optB88-vdW//r2SCAN+rVV10 gives the reaction O-[C3H9Si]* + Hf(OiPr)4 → O-Hf(OiPr)3* + [C3H9Si]OiPr (Hf(OiPr)4 = tetraisopropoxohafnium) at a full inhibitor layer of (dimethylamino)trimethylsilane (bound by SiMe3(NMe2) + H* → SiC3H9* + C2H7N; 2.5 per nm²) on amorphous HfO2 with 6.7 OH/nm² (1.19 nm² cell) (remark: not checked against measurements; one patch of a glass that a learned potential made) a TS energy relative to separated reactants of -0.22 eV, a reaction energy to the adsorbed products, relative to the separated reactants of -1.15 eV and an E(separated products) − E(separated reactants) of -0.67 eV.

ωB97M-V//r2SCAN+rVV10 gives the reaction Ru(C5H5)* + H2 → RuH(C5H5)* + H* (with that H on an atom that held the fragment) on β-Si3N4(0001) with 6.0 OH and 6.0 NH per nm², carrying the product of O-H* + RuCp2 → O-Ru(C5H5)* + CpH (1.50 nm² cell) (remark: not checked against measurements; a higher saddle may lie on the way; an unconfirmed saddle; the slab has a lower form) a transition-state energy relative to the adsorbed state of 1.00 eV and a TS energy relative to separated reactants of 0.43 eV.

transition-state theory on r2SCAN+rVV10 predicts that the reaction HfCp(NMe2)3 → Hf(C5H5)(NMe2)2* + NMe2* (HfCp(NMe2)3 = (cyclopentadienyl)tris(dimethylamido)hafnium) at a full inhibitor layer of butanethiol (bound by BuSH → C4H9S* + ½ H2; 6.1 per nm²) on pristine W(110) (1.48 nm² cell, gas at 10 Pa) (remark: not checked against measurements; from a constrained structure, not a true saddle; with estimated vibrations) has a log10 of the attempt frequency for reaction from the adsorbed state in s⁻¹ at 250 °C of 8.2 and a log10 of the first-order rate constant for reaction of the adsorbed species, in s⁻¹, at 250 °C of -82.4.

transition-state theory on rev-vdW-DF2//r2SCAN+rVV10 gives the reaction MoCl5 → MoCl4* + Cl* at a full inhibitor layer of butanethiol (bound by BuSH → C4H9S* + H*; 4.4 per nm²), less one molecule per cell, on unpassivated (010)-oriented NiSi (Pnma axes, with b the smallest lattice constant) (1.13 nm² cell, gas at 10 Pa) (remark: not checked against measurements; an unconfirmed saddle; the reference layer relaxed to a lower form; the slab has a lower form; with estimated vibrations) an Ea(from adsorbed state, 400 °C) in the Arrhenius rate law of 0.25 eV, a log10 of the first-order rate constant for reaction of the adsorbed species, in s⁻¹, at 400 °C of 11.3, a decadic logarithm of the reverse reaction rate constant, k in s⁻¹, at 400 °C of 12.5 and a log10(forward TOF / s⁻¹) at 400 °C, without the back reaction of 4.1.

transition-state theory on ωB97M-V//r2SCAN+rVV10 predicts that the reaction O-H* + Ru(acac)2(CO)2 → O-Ru(acac)(CO)2* + Hacac (Ru(acac)2(CO)2 = bis(acetylacetonato)dicarbonylruthenium) at a full inhibitor layer of (dimethylamino)trimethylsilane (bound by SiMe3(NMe2) + H* → SiC3H9* + C2H7N; 2.8 per nm²), less one molecule per cell, on amorphous SiO2 with 4.1 OH/nm² (1.45 nm² cell, gas at 10 Pa) (remark: not checked against measurements; from a constrained structure, not a true saddle; one patch of a glass that a learned potential made; the slab has a lower form; the top may be a constrained point on the way into the layer; with estimated vibrations) has a decadic logarithm of the reverse reaction rate constant, k in s⁻¹, at 250 °C of 10.9 and a log10 of the reactive uptake coefficient at 250 °C of -9.3.

optB88-vdW//r2SCAN+rVV10 gives MoO2Cl2 adsorbed on a full inhibitor layer of trimethoxy(propyl)silane (bound by Si(nPr)(OMe)3 + H* → SiC5H13O2* + CH4O; 2.0 per nm²), less one molecule per cell, on amorphous WO3 surface bearing 4.1 OH groups per square nanometer, a model of the native oxide on W metal (1.46 nm² cell) (remark: not checked against measurements; one patch of a glass that a learned potential made) an adsorption energy of the intact molecule, negative when bound of -0.92 eV.

transition-state theory on r2SCAN+rVV10 predicts that the reaction [C6H6N]* + SiH3(NSi2H6) → NSi2H6* + [C6H6N]SiH3* at a full inhibitor layer of aniline (bound by aniline → C6H6N* + ½ H2; 4.5 per nm²), less one molecule per cell, on bare (100) face of TiN (1.78 nm² cell, gas at 10 Pa) (remark: not checked against measurements; an unconfirmed saddle; with estimated vibrations) has a log10 of the attempt frequency for reaction from the adsorbed state in s⁻¹ at 250 °C of 13.1 and a log10 of the first-order rate constant for reaction of the adsorbed species, in s⁻¹, at 250 °C of -3.5.

transition-state theory on optB88-vdW//r2SCAN+rVV10 predicts that the reaction Ru(PhEt)(Et-chd) → Ru(PhEt)* + Et-chd (Ru(PhEt)(Et-chd) = (1-ethyl-1,4-cyclohexadiene)(ethylbenzene)ruthenium) on amorphous Al2O3 with 7.2 F per nm² (1.11 nm² cell, gas at 10 Pa) (remark: r2SCAN+rVV10 missed its lab check on sticking probabilities; a higher saddle may lie on the way; a lower path may exist; crowded by its periodic images; one patch of a glass that a learned potential made; the saddle may be that of another motion; the slab has a lower form) has a log10 of the net turnover frequency in s⁻¹ at 150 °C, neglecting competing reactions of -9.3, a log10 of the net turnover frequency in s⁻¹ at 250 °C, neglecting competing reactions of -4.9, a log10 of the net turnover frequency in s⁻¹ at 350 °C, neglecting competing reactions of -3.8 and a log10 of the net turnover frequency in s⁻¹ at 450 °C, neglecting competing reactions of -3.2.